{"compound": "ScZrAl2", "space_group": "Pmmm", "method": "DFT (r2SCAN)", "computed band gap [eV]": 0.00}